Simulation summary

GLLB-SC run on monoclinic ordered Sn0.25Ge0.75O2 (space group C2/m), ε_[100] = -2%, uniaxial finished: electron effective mass m* = 0.27 m₀
HSE06 run on trigonal NaAlW2O8 (space group P-3m1), at the lattice parameters of InAlW2O8 finished: average nearest-neighbor distance = 1.886 angstrom, average distance from the Na site to its 20 nearest neighbors = 3.418 angstrom